compound & theory & remark & rigid work of separation [J/m^2] & interlayer spacing at the contact [angstrom] & contact work function [eV] & vacuum level shift on adding the 2D layer [eV] \\
\hline
Ga (010)/single-layer MoSSe (S side down) & r²SCAN+rVV10 & - & 0.478 & 2.67 & 4.82 & -0.686 \\
Pd (111)/single-layer GaSe & r²SCAN+rVV10 & - & 1.12 & 2.32 & 5.33 & -0.791 \\
monolayer α-In2Se3 (octahedral In down) on Ti(10-10) & r²SCAN+rVV10 & the sheet didn't stay whole & 6.22 & 0.953 & 3.68 & 0.921 \\
ZrC (100)/single-layer α-In2Se3 (tetrahedral In down) & r²SCAN+rVV10 & - & 0.419 & 3.16 & 4.05 & 1.46 \\
Ag (111)/single-layer TiS3 & r²SCAN+rVV10 & - & 0.769 & 2.70 & 4.55 & 0.376 \\
Cr (110)/single-layer PtTe2 & r²SCAN+rVV10 & the sheet didn't stay whole & 2.01 & 2.39 & 5.05 & -0.356 \\
Au (111)/single-layer GaTe & r²SCAN+rVV10 & - & 0.641 & 2.78 & 5.12 & -0.963 \\
monolayer ZrS2 on V(110) & r²SCAN+rVV10 & the sheet didn't stay whole & 3.55 & 1.78 & 4.96 & 0.104 \\
Ni (111)/single-layer WS2 & r²SCAN+rVV10 & - & 1.19 & 2.14 & 5.03 & -0.411 \\
Al (111)/single-layer ZrNCl & r²SCAN+rVV10 & - & 0.283 & 3.53 & 4.17 & 0.576 \\
NiTe2/single-layer PdSe2 & r²SCAN+rVV10 & - & 0.332 & 3.09 & 4.66 & 0.0616 \\
Au (100)/single-layer SnS2 & r²SCAN+rVV10 & - & 0.719 & 2.40 & 5.16 & -0.0663 \\